First-principles data

According to r²SCAN, the (100) surface of Sr2CuFeO3S (space group P4/nmm) (ending in Sr2CuFeO3S over Sr2CuFeO3S, from the bulk band edges) has an E_vac − E_VBM of 3.46 eV.
According to HSE06, the rhombohedral ZnDyPO(0001) surface (space group #166) (Zn termination above P, from the bulk band edges) (remark: 4f levels left out) has an E_vac − E_VBM of 4.49 eV.
According to HSE06, the tetragonal CuRbO(110) surface (space group #139) (2 Rb termination above CuO₂, from the bulk band edges) has an E_vac − E_VBM of 3.38 eV.
According to r²SCAN, the monoclinic AgScS₂O₈(10-1) surface (space group #12) (2 O termination above 2 O and S, from the bulk band edges) has an E_vac − E_VBM of 6.83 eV.
According to r²SCAN, the rhombohedral CdMgO₂(10-17) surface (space group #166) (half a layer of O termination above Mg, from the bulk band edges) has an E_vac − E_VBM of 5.84 eV.
At the r²SCAN level, the hexagonal PdBaNaH₃(10-10) surface (space group #194) (half a layer of Na termination above 2 H, from the bulk band edges) shows an E_vac − E_VBM of 2.94 eV.
According to HSE06, the trigonal Na₂N₂H₁₈B₁₂(0001) surface (space group #164) (3 H termination above N and 3 H, from the bulk band edges) has an E_vac − E_VBM of 6.18 eV.
At the r²SCAN level, the tetragonal Ir₄Ge₅(104) surface (space group #116) (2 Ge termination above Ge, from the bulk band edges) shows an E_vac − E_VBM of 4.59 eV.
According to HSE06, the orthorhombic VPbO₃Cl(100) surface (space group #62) (Pb termination above O, from the bulk band edges) has an E_vac − E_VBM of 6.89 eV.
At the HSE06 level, the (01-12) surface of ilmenite-type MgSnO3 (space group R-3) (ending in 2 O over MgSn, from the bulk band edges) shows an E_vac − E_VBM of 7.62 eV.
According to HSE06, the CuPt-ordered AlGaAs₂(01-18) surface (space group #160) (AlGaAs2 termination above AlGaAs2, from the bulk band edges) has an E_vac − E_VBM of 5.50 eV.
According to HSE06, the tetragonal InPS₄(112) surface (space group #82) (S termination above InP, from the bulk band edges) has an E_vac − E_VBM of 6.90 eV.
At the r²SCAN level, the orthorhombic K₂SnCl₄·H₂O(100) surface (space group #62) (2 Cl termination above H, Sn, HO and 2 K, from the bulk band edges) shows an E_vac − E_VBM of 6.30 eV.
At the HSE06 level, the monoclinic C₆H₈Cl₂O₄Pb₂(011) surface (space group #14) (Cl termination above Cl, half a layer of Pb, H, HO, H₅O, C, PbH, C₃O, C, CO and Cl, from the bulk band edges) shows an E_vac − E_VBM of 7.88 eV.
At the r²SCAN level, the monoclinic NbTaO₄(100) surface (space group #12) (O termination above Nb, from the bulk band edges) shows an E_vac − E_VBM of 4.05 eV.
According to r²SCAN, the (110) surface of Bi2PdO4 (space group P4/ncc) (ending in half a plane of Bi over 2 O, from the bulk band edges) has an E_vac − E_VBM of 2.93 eV.
According to HSE06, the monoclinic C₈H₁₆FeN₄Na₂O₄S₂(10-1) surface (space group #14) (2 H (out of 3 H) termination above CH, half a layer of H₆O₄N₂, S, CN, C₂H, 3 H, Na₂Fe, H (out of 3 H) and CH, from the bulk band edges) has an E_vac − E_VBM of 6.10 eV.
At the r²SCAN level, the orthorhombic Mg₆Ge₂Si(001) surface (space group #71) (Mg₂Ge termination above Mg₂Si, from the bulk band edges) shows an E_vac − E_VBM of 4.03 eV.
At the r2SCAN+rVV10 level, the orthorhombic CuCsS₄(010) surface (space group #19) (S termination above S (out of CsS), Cs (out of CsS) and CuS, from the bulk band edges) shows an E_vac − E_VBM of 5.03 eV.
According to r2SCAN+rVV10, the tetragonal SnCdAg₂Te₄(001) surface (space group #121) (half a layer of Ag termination above 2 Te, from the bulk band edges) has an E_vac − E_VBM of 4.87 eV.
According to HSE06, the (11-1) surface of Sr2(O2)F2 (space group C2/m) (ending in F over O, from the bulk band edges) has an E_vac − E_VBM of 5.57 eV.
According to r2SCAN+rVV10, the orthorhombic ZnCd₂Te₂Se(110) surface (space group #36) (ZnSe termination above CdTe, from the bulk band edges) has an E_vac − E_VBM of 5.56 eV.
At the HSE06 level, the hexagonal CaBaAs₂(10-10) surface (space group #187) (Ba termination above 2 As, from the bulk band edges) shows an E_vac − E_VBM of 1.96 eV.
At the r2SCAN+U level, the monoclinic RbMnF₄·H₂O(101) surface (space group #15) (Rb termination above FH, from the bulk band edges) shows an E_vac − E_VBM of 5.92 eV.
At the HSE06 level, the orthorhombic BiYO₃(001) surface (space group #62) (2 O termination above O, from the bulk band edges) shows an E_vac − E_VBM of 5.25 eV.
At the r2SCAN+rVV10 level, the tetragonal Bi₂Mn₂Ba(101) surface (space group #139) (half a layer of Ba termination above Mn, from the bulk band edges) shows an E_vac − E_VBM of 2.63 eV.
At the HSE06 level, the (10-1) surface of Hg2(H4TeO6)(H6TeO6)·2H2O (space group P-1) (ending in half a plane of H over H, HO, O, HO2 (out of HO3), Hg and Te, from the bulk band edges) shows an E_vac − E_VBM of 7.06 eV.
At the r2SCAN+rVV10 level, a (001)-oriented surface of orthorhombic CrSbSe₃ (chromium antimony triselenide) (space group #62) (Se termination above Sb, from the bulk band edges) shows an E_vac − E_VBM of 5.21 eV.
According to HSE06, the (100) surface of BaLa2PtO5 (space group P4/mbm) (ending in La over 2 O, from the bulk band edges) (remark: The ionisation energy lies outside the usual range, so it may be wrong) has an E_vac − E_VBM of 1.99 eV.
At the HSE06 level, the monoclinic Sr₄SeS₃(101) surface (space group #12) (Sr₄SeS₃ termination above Sr₄SeS₃, from the bulk band edges) shows an E_vac − E_VBM of 5.09 eV.
At the r2SCAN+U level, the (110) surface of Rb8Fe2O7 (space group P21/c) (ending in Rb over O and Rb, from the bulk band edges) shows an E_vac − E_VBM of 2.12 eV.
At the r²SCAN level, the monoclinic K₃NpO₄(OH)₂·2H₂O(001) surface (space group #14) (O₂H termination above H, from the bulk band edges) shows an E_vac − E_VBM of 5.92 eV.